Simulation summary

Calculations on ZnS (space group P63mc) (wurtzite structure, in tension along [0001], other stresses relaxed) with r2SCAN yield a lateral strain ε_lat normal to the plane containing the load axis and [2-1-10] at 1% longitudinal tensile strain of -0.2 %, a lateral strain ε_lat normal to the plane containing the load axis and [2-1-10] at 2.5% longitudinal tensile strain of -0.6 %, a lateral strain ε_lat normal to the plane containing the load axis and [2-1-10] at 5% longitudinal tensile strain of -1.1 %, a lateral strain ε_lat normal to the plane containing the load axis and [2-1-10] at 7.5% longitudinal tensile strain of -1.5 %, a lateral strain ε_lat normal to the plane containing the load axis and [2-1-10] at 10% longitudinal tensile strain of -1.8 % and a lateral strain ε_lat normal to the plane containing the load axis and [2-1-10] at 12.5% longitudinal tensile strain of -1.9 %. Calculations on the Cl-F pair (Cl_O–F_O) in α-Al₂O₃ (space group R-3c) (charge +1, spin 1/2, about C1 symmetry, nucleus: Cl with 4 Al at 2.17 to 2.30 Å, part of the defect, 3.86 Å from the atom with the most spin) with DD-PBE0 on HSE06 geometries (remark: this charge is never the stable one; the isotropic part lacks core polarization) yield an a_iso(³⁵Cl) of 36.7 MHz and an axial part b of the chlorine-35 hyperfine interaction (where A∥ = a + 2b) of 1.35 MHz. Calculations on the N-N pair (N_O–N_O) in sinoite (Si₂N₂O) (charge -1, spin 1/2, about Cs symmetry, nucleus: Si with 4 N at 1.70 to 1.73 Å, 1.7 Å from the atom with the most spin, mean of 2 alike) with r2SCAN on HSE06 geometries (remark: this charge is never the stable one; the isotropic part lacks core polarization) yield a ²⁹Si a_iso of 33.7 MHz and an anisotropic ²⁹Si hyperfine constant b (A∥ = a + 2b) of -0.66 MHz. With PBEsol on HSE06 geometries, we obtain for Ge on Zr's site next to La on Zr's site in monoclinic ZrO2 (space group P21/c) (charge 0, spin 1/2, about C1 symmetry, nucleus: O with 3 Zr at 2.05 to 2.17 Å, 2.7 Å from the atom with the most spin) (remark: a lower, rearranged state exists) an isotropic ¹⁷O HFCC of -2.38 MHz, an anisotropic part b of the ¹⁷O hyperfine interaction (A∥ = a_iso + 2b) of -4.46 MHz, a ¹⁷O quadrupolar coupling constant CQ of -0.48 MHz and an integrated spin magnetization in the atom's Voronoi volume of 0.027 electrons. With PBEsol on r2SCAN geometries, we obtain for Ir on Mo's site in MoC (space group P-6m2) (rich limits set by the pure elements or spontaneous vacancies, ignoring other compounds) (remark: not checked against measurements) a dissolution energy of Ir from bulk Ir (Mo-rich) of 1.48 eV and a dissolution energy of Ir from bulk Ir (C-rich) of 1.03 eV. Calculations on brittle cleavage parallel to the (311) crystallographic plane of Ru (space group Fm-3m) (fracture between adjacent planes of atoms initially 1.14 Å apart) with r2SCAN (remark: not checked against measurements; r2SCAN probably overstates the clean faces' magnetism) yield a relaxed work of separation W_sep in the 1×1 surface cell (both surfaces combined) of 6.39 J m⁻², a rigid W_sep (both faces together, unrelaxed) of 6.73 J m⁻², a theoretical cohesive strength for rigid-block separation of 39.8 GPa, a separation δ at maximum traction of 0.6 Å and a rigid decohesion energy per bond crossing the cleavage plane of 0.71 eV. Calculations on the N-N pair (N_O–N_O) in cubic Y₂O₃ (space group Ia-3) (ground-state configuration in each charge state) with r2SCAN (remark: the supercell may bias an open shell's anisotropy; not checked against measurements) yield a lowest principal value of the force dipole tensor at defect charge q = +3, Fermi level at the top of the valence band (positive when it dilates the crystal) of 6.3 eV, a middle eigenvalue of the elastic dipole tensor, charge state +3, EF at the valence band maximum (positive for lattice expansion) of 12.0 eV and a maximum eigenvalue of the elastic dipole tensor Pij for q = +3 and EF = E_VBM (positive = expansive) of 15.4 eV. With r2SCAN+rVV10//rev-vdW-DF2, we obtain for atomic Cl adsorbate on Si-terminated IrSi(011), indexed with b < a < c, with a preadsorbed Ir density of 19.1 per nm² (simulation cell of 1.57 nm² in the surface plane) (remark: the same calculation in rev-vdW-DF2 missed its lab check on clean surfaces) an energy of adsorption (negative = exothermic) of -3.38 eV and an adsorption energy relative to that on the clean surface (positive = destabilized) of 0.42 eV. With PBEsol, we obtain for a cluster of 4 Ag atoms on a single layer of 1T-SnS₂ (most stable structure located, not reacted with the substrate) (remark: the same calculation in r2SCAN+rVV10 missed its lab check) a cluster binding energy per atom vs. separated adatoms on the surface (positive = bound) of 0.18 eV, a binding energy of one atom to the rest of the adsorbed cluster, relative to an isolated adatom (positive if bound) of 0.48 eV, an energy per atom above the bulk-metal reference of 0.96 eV, an Eb/n relative to isolated gas-phase atoms (positive = bound) of 2.12 eV and a reaction energy for dissociation into adsorbed fragments of 2 and 2 atoms of 1.54 eV. With CCSD(T)//ωB97X-D3(BJ), we obtain for the gas-phase ligand exchange GaF3 + Si(CH3)3(N(CH3)2) → Ga(N(CH3)2)F2 + SiF(CH3)3 (remark: not checked against measurements) an enthalpy of reaction at 298 K of -80.2 kJ mol⁻¹. With r2SCAN, we obtain for an O atom (bonded to 4 Zn; 3.81 Å from the defect) at interstitial H (charge +1; as a hydroxyl; nearest metals Ga at 2.5 Å, Zn at 2.5 Å, Zn at 2.8 Å, Ga at 3.0 Å and Zn at 3.3 Å) in amorphous gallium-zinc oxide (1:2 Ga:Zn) (remark: not checked against measurements; a learned potential made the glass; includes a lasting rearrangement of the glass; without the cell's charged background, about 0.2 eV higher per unit of positive charge; with the core hole its sign may differ) an O 1s binding energy shift without final-state effects, relative to the O average in the defect-free film of -0.12 eV and an initial-state O 1s core-level binding energy shift relative to the same atom in the defect-free structure of 0.11 eV. With r2SCAN, we obtain for Ge impurity in MoN (space group Pnma) (chemical-potential range limited by precipitation of the pure elements or by vacancies forming spontaneously, without other compounds as competing phases) (remark: this method missed its lab check; the perfect host can distort, which makes this less sure; this route is in doubt) an activation energy for Mo-vacancy-mediated diffusion at equilibrium under Mo-rich conditions, referenced to the most stable site of 2.71 eV and an equilibrium activation energy for diffusion by the Mo vacancy mechanism, relative to its most stable site (N-rich limit) of 1.69 eV. Calculations on interstitial P diffusion in Ni₂Al₃ (space group P-3m1) (kick-out geometry at rest (P replaces Al, which is ejected), at the highest saddle point of 3D diffusion, nearest neighbours 4 Ni + 5 Al, Al and Ni host atoms relaxed off their sites) with r2SCAN yield a net Bader charge of phosphorus of -1.06 e and a P Bader volume of 19.0 Å3. With r2SCAN ΔSCF on r2SCAN+rVV10 geometries, we obtain for a surface Hf atom (bonded to 6 O, and to Cl of the adsorbate; 1.1 Å below the adsorbate-free surface's top heavy atom; one of 2 alike) beside reacted AlCl3 (split into AlCl2 (on Hf and O) and Cl (on Hf)) on hydroxylated m-HfO₂(001) at a bridging OH coverage of 7.6 nm⁻² (surface coverage 0.95 nm⁻²) (remark: its lab check passed, but had no case like this; other products may be lower; less sure for a transition metal in a compound) a Hf 4f7/2 chemical shift referenced to the substrate's own Hf 4f7/2 line of -0.04 eV, an initial-state term of ΔEB(Hf 4f7/2) relative to the substrate line of -0.18 eV and a final-state component of the Hf 4f7/2 CLS (referenced to the substrate line) of 0.14 eV. Calculations on an O atom (bonded to 3 In; 3.83 Å from the defect) at an O vacancy holding one H (charge -1; as H on metal; the missing O was bonded to 3 In; nearest metals In at 1.7 Å, In at 1.9 Å, In at 2.3 Å, Zn at 3.0 Å and In at 3.8 Å) in amorphous indium-zinc oxide (5:1 In:Zn) with LAK on r2SCAN geometries (remark: such values missed their lab check; a learned potential made the glass; it may ionize in a larger cell; metals trap two of the electrons, and in HSE06 such forms are almost never as stable as charge +1) yield an oxygen-17 quadrupolar coupling C_Q of 2.70 MHz. With PBEsol ΔSCF on r2SCAN+rVV10 geometries, we obtain for a C atom (bonded to N and 3 C) of intact adsorbed Ta(NtBu)(NEt2)3 on β-Si₃N₄ (0001) surface without adsorbates (surface coverage 0.67 nm⁻²) (remark: its lab check passed, but had no case like this; the surface is metastable, as it has a lower form) a binding energy Eb of the carbon 1s level with respect to the vacuum level of the surface without adsorbates (calibrated to one measured line) of 291.93 eV.